Compound; System; Method; Highest occupied level of the slab relative to the vacuum level before the reaction [eV]; Lowest unoccupied energy level of the starting slab with respect to vacuum [eV]; Change in outward dipole moment per cell from the initial surface to the transition state [e Å]
α-cristobalite SiO2(101) with 4.9 single silanols per nm²; "reaction O-SiMe2(OMe)* + H2O → O-SiMe2(OH)* + MeOH (co-reactant's ligand exchange; following O-H* + SiMe2(OMe)2 → O-SiMe2(OMe)* + MeOH; the grafted Si is bonded to one O of the surface), 1.63 nm² cell"; r2SCAN+rVV10; -7.34; -1.15; -0.05